| Compound | Space group | Case | Theory | Remark | Result |
|---|---|---|---|---|---|
| vacuum-separated HfO$_{2}$ (101) slab containing 8 cation planes and constructed from the non-centrosymmetric orthorhombic structure (space group Pca2_1) | - | polar c axis, 36 Å² surface cell with 4 H$_{2}$O adsorbed per face and 1 H⁺ moved from the P+ face to the P− face | PBEsol on r²SCAN+rVV10 geometries | not checked against measurements; some molecules are loosely bound and turn easily; sensitive to the arrangement of H | vacuum level (VL) offset of the +P face with respect to the −P face 1.48 eV |
| the reaction Ta(CH3O)(NH)* + H* → Ta(NH)* + CH3OH* on N-terminated ε-TaN(10-11) | - | - | harmonic transition-state theory on RPBE//rev-vdW-DF2 | only an estimate, as no saddle converged | log10(k$_{f}$/s⁻¹) at 200 °C, per site at unit coverages -16.1; log10(k$_{f}$/s⁻¹) at 300 °C, per site at unit coverages -10.9; log10(k$_{f}$/s⁻¹) at 400 °C, per site at unit coverages -7.2; log10(k$_{rev}$/s⁻¹) at 300 °C, per site at unit coverages 10.0 |
| gas-phase dissociative ionization e⁻ + MoO2Cl(OMe) → MoO2(OMe)⁺ + Cl + 2 e⁻ | - | - | PBE0-D3(BJ)//ωB97X-D3(BJ) | not checked against measurements | thermodynamic energy threshold E$_{thr}$ at 0 K 12.90 eV |
| H-covered AlN(000-1) | - | reaction Mg(C5H5)2(g) + H* → MgC5H5* + C5H6(g) (exchange with a surface group; the molecule's C atom bonds to the surface group's H atom, and the rest of the molecule stays on the surface) at a surface N atom, H on three top atoms in four, 1.00 nm² cell | r²SCAN+rVV10 | crowded by its periodic images | zero-point correction to the activation barrier (from an intermediate) -0.08 eV; ZPE contribution to the saddle-point energy relative to the separated reactants -0.10 eV |
| reaction Ru(EtCp)(dmpd)* → Ru(CH3C(CH)CHC(CH2)CH3)(EtCp)* + H* on Ru(0001) precovered with 7.5 O per nm² | - | 1.59 nm² cell, dmpd: 2,4-dimethylpentadienyl | optB88-vdW//rev-vdW-DF2 | the same calculation in rev-vdW-DF2 missed its lab check on clean surfaces' barriers; any barrier to entering the layer is left out | apparent activation energy relative to the gas-phase reactant -0.81 eV |
| H$_{2}$O adsorbed on hydroxylated m-ZrO$_{2}$(001), 7.5 bridging OH nm⁻² | - | molecular adsorption, coverage 0.93 nm⁻² | r²SCAN+rVV10 | - | adsorbate net charge from Bader analysis 0.02 e; vacuum-level change caused by the adsorbate -0.19 eV |
| amorphous In-Ga-O with In:Ga = 3:1 | - | Ga atom (neighbours O at 1.80, 1.87 and 1.87 Å; nearest metal In at 3.04 Å; 1.69 Å from the defect) with the most spin in its sphere at an O vacancy (charge +1; the missing O was bonded to 1 In and 2 Ga; nearest metals Ga at 1.7 Å, In at 2.1 Å, Ga at 2.4 Å, Ga at 2.7 Å and Ga at 3.5 Å) | HSE06 on r²SCAN geometries | not checked against measurements; a learned potential made the glass; this method's Ga and In couplings were 30 to 70% too small in two measured radicals; the isotropic part lacks core polarization; this form is never the stable one in HSE06 | A$_{iso}$(⁶⁹Ga) 1198 MHz; smallest-magnitude principal value of the ⁶⁹Ga hyperfine tensor 1136 MHz; principal ⁶⁹Ga hyperfine coupling constant of intermediate magnitude 1139 MHz; principal value of A(⁶⁹Ga) with the largest magnitude 1318 MHz |
| amorphous multicomponent oxide with In, Ga and Zn cations in a mole ratio of 4:2:3 | - | O atom (bonded to 3 In and 1 Zn; 3.35 Å from the defect) at an O vacancy holding one H (charge +1; as H on metal; the missing O was bonded to 1 In, 1 Ga and 2 Zn; nearest metals Zn at 1.8 Å, Zn at 2.1 Å, In at 2.5 Å, Ga at 2.9 Å and Zn at 3.4 Å) | DFT-r2SCAN | such values missed their lab check; a learned potential made the glass; the sign means little, as η is near 1 | nuclear quadrupole coupling constant C_Q of ¹⁷O 2.21 MHz; EFG tensor asymmetry 0.92 |
| substrate-free Hf$_{0.5}$Zr$_{0.5}$O$_{2}$ film 6 cation layers thick, cut parallel to the (110) plane of the tetragonal P42/nmc crystal | - | indexed on a 3.6 × 3.6 × 5.2 Å cell, Hf and Zr in alternate planes, 2×1 cell, bare, held to its symmetry | one-shot HSE06 on r²SCAN+rVV10 orbitals and geometries | not checked against measurements; keeps its phase only while its symmetry is held | specific surface energy (mean of both faces) 1.81 J m⁻²; E$_{rel}$ (reference: bulk monoclinic P21/c) 619.6 meV per cation |
| corundum (Al$_{2}$O$_{3}$) | - | Au$_\text{Al}$, 1×10²⁰ cm⁻³ defects in the -2 charge state, Au displaced from the lattice site on relaxation, without phonon–carrier scattering | r²SCAN + T-matrix and Boltzmann transport | this method missed its lab check on dopants that give free carriers; the defect's scattering is probably a little low | mode-averaged phonon-defect scattering rate at ν = 2 THz 48 ns⁻¹; mode-averaged phonon-defect scattering rate at ν = 3 THz 110 ns⁻¹; mode-averaged phonon-defect scattering rate at ν = 4 THz 49 ns⁻¹; mode-averaged phonon-defect scattering rate at ν = 6 THz 130 ns⁻¹; mode-averaged phonon-defect scattering rate at ν = 8 THz 200 ns⁻¹; mode-averaged phonon-defect scattering rate at ν = 12 THz 230 ns⁻¹ |
| wurtzite AlN(0001) capacitor with short-circuited Ni(110) electrodes | - | t$_{FE}$ = 8 cation layers, Ni (fcc) strained to the FE, abrupt interfaces, single domain, P pointing toward higher layer numbers | r²SCAN+rVV10 | not checked against measurements | N(E$_{F}$) in cation plane 1 0.0068 per eV per cation; N(E$_{F}$) in cation plane 2 0.00080 per eV per cation; N(E$_{F}$) in cation plane 3 8.7e-05 per eV per cation; N(E$_{F}$) in cation plane 4 1.8e-05 per eV per cation; N(E$_{F}$) in cation plane 5 6.3e-05 per eV per cation; N(E$_{F}$) in cation plane 6 0.00045 per eV per cation |
| gaseous ScF | - | name: scandium monofluoride | binary-encounter-Bethe (BEB) theory on Hartree-Fock orbitals with an ωB97M-V threshold | not checked against measurements; its ionization threshold is unsure; Hartree-Fock's electronic state may differ from DFT's; spin-contaminated | Maxwellian-averaged ionization rate coefficient at an electron temperature of 2 eV 1.4e-15 m³/s; Maxwellian-averaged ionization rate coefficient at an electron temperature of 3 eV 5.6e-15 m³/s; Maxwellian-averaged ionization rate coefficient at an electron temperature of 5 eV 1.9e-14 m³/s; Maxwellian-averaged ionization rate coefficient at an electron temperature of 10 eV 5.8e-14 m³/s |
| amorphous SiO$_{2}$ surface bearing 4.1 OH per square nanometre | - | etch step (*O)2SiF2 + HCl(g) + H2O(g) → (*O)SiClF2 + *OH + H2O(g) (HCl breaking the Si-O back bond, with H2O as the proton's relay; once the site has reacted with 1 HF), initial bond lengths at one Si site: Si–F 1.57 and 1.58 Å, Si–O 1.59 and 1.61 Å, cell area 1.45 nm² | HSE06-D3(BJ)//r²SCAN+rVV10 | r2SCAN+rVV10 missed its lab check on barriers; one patch of a glass that a learned potential made; one site of one small amorphous model; the surface is metastable, as it has a lower form | activation energy from the adsorbed state 0.97 eV; transition-state energy vs. reactants at infinite separation -0.22 eV; reverse activation energy from the adsorbed products 0.28 eV; overall barrier including desorption (largest rise from any state to a later one) 1.16 eV |
| Sc_Mo point defect in suspended monolayer 2H-MoS$_{2}$ | - | - | rev-vdW-DF2 | such values missed their lab check | (−2/−1) level relative to the valence band maximum 1.84 eV; (−2/−1) level's depth below the conduction band minimum -0.11 eV; ε(-1/-2) − E$_{vac}$ -4.32 eV |
| Mo | Im-3m | free-standing 0.63 nm thick (100) film, 4 atomic layers, with 10.1 Cl atoms/nm² adsorbed in an ordered layer on the top face, 300 K, current along [001] | DFT-r2SCAN | not checked against measurements; the adsorbed atoms are so close that they probably repel and overlap; for the clean film: magnetic here, unlike the bulk, perhaps spuriously; for the clean film: functionals differ widely on its moments | fraction of the adsorbate-free film's ballistic conductance along the same lattice direction 0.514 |
| a-InGaZnO$_{4}$ | - | O atom (bonded to 2 In and 1 Ga; to 2 In, 1 Ga and 1 Zn without the defect; 3.46 Å from the defect) at interstitial H (charge -1; as a hydroxyl; nearest metals Zn at 2.3 Å, Ga at 2.3 Å, In at 2.6 Å, Ga at 2.7 Å and Ga at 3.2 Å) | DFT-r2SCAN | such values missed their lab check; a learned potential made the glass; it may ionize in a larger cell; metals trap two of the electrons, and in HSE06 such forms are almost never as stable as charge +1; includes a lasting rearrangement of the glass | nuclear quadrupole coupling constant C_Q of ¹⁷O 4.54 MHz; EFG tensor asymmetry 0.24 |
| amorphous Ga2O3 | - | Ga atom (bonded to 4 O; 3.03 Å from the defect) at an O vacancy (charge +2; the missing O was bonded to 3 Ga; nearest metals Ga at 1.7 Å, Ga at 2.0 Å, Ga at 2.0 Å, Ga at 3.0 Å and Ga at 3.5 Å) | LAK on r²SCAN geometries | such values missed their lab check; a learned potential made the glass; includes a lasting rearrangement of the glass | nuclear quadrupole coupling constant C_Q of ⁷¹Ga 20.1 MHz |
| decomposition CO$_{2}$* → CO* + O* over Ni-terminated δ-Ni$_{2}$Si(100), indexed with b < a < c | - | - | harmonic transition-state theory on optB88-vdW//rev-vdW-DF2 | the same calculation in rev-vdW-DF2 missed its lab check on barriers | log10 of the rate constant of the forward reaction in s⁻¹ at 200 °C 8.5; log10 of the rate constant of the forward reaction in s⁻¹ at 300 °C 9.3; log10 of the rate constant of the forward reaction in s⁻¹ at 400 °C 9.8; log10(k$_{rev}$/s⁻¹) at 300 °C, per site at unit coverages -0.3; log10 of the reaction probability per incident gas molecule at 300 °C -3.5 |
| bare Cu(111) | - | ethanethiol adsorbed, 0.88 nm² cell | RPBE//r²SCAN+rVV10 | not checked against measurements | energy change on adsorption of the intact molecule (negative if bound) 0.07 eV |
| La+Ta co-substituted ZrO$_{2}$ with the tetragonal P42/nmc structure (cation-site fractions: 12.5% La, 12.5% Ta) | - | fully relaxed, single Zr$_{24}$La$_{4}$Ta$_{4}$O$_{64}$ SQS | r²SCAN+rVV10 | not checked against measurements; the tetragonal cell is distorted, and is tetragonal only on average | mean optical dielectric constant 5.05 |
| Rh | Fm-3m | (11 -1 1) surface, unreconstructed, vicinal to (100) | r²SCAN+rVV10 on rescaled PBEsol geometries | not checked against measurements | vacuum work function 5.08 eV |
| the gas-phase dissociative ionization e⁻ + TiF → Ti + F⁺ + 2 e⁻ | - | - | PBE0-D3(BJ)//ωB97X-D3(BJ) | not checked against measurements; a ground state's spin is unsure | thermodynamic energy threshold E$_{thr}$ at 0 K 23.48 eV |
| perovskite-type SrTiO$_{3}$/SrSnO$_{3}$ superlattice with (111) interfaces | - | 2 and 2 cation planes in turn, stress-free, space group Pc, pseudocubic axes a ≤ b ≤ c | r²SCAN+rVV10 | not checked against measurements | cell parameter a 3.957 Å; cell parameter along the b axis 3.972 Å; lattice parameter c 3.972 Å; unit-cell volume per formula unit (V/Z) 62.44 Å3; mean interoctahedral B–X–B bond angle 164.5 °; maximum lattice angle deviation from 90° 0.3 ° |
| RuH$_{2}$(PF$_{3}$)$_{4}$(ads) → RuH$_{2}$(PF$_{3}$)$_{3}$(ads) + PF$_{3}$(ads) on RuAl(100) with Al termination | - | - | RPBE//rev-vdW-DF2 | only an estimate, as no saddle converged; the reactant is unbound in this method, so this means little | activation energy (E$_{a}$) relative to the adsorbed reactant state 0.36 eV |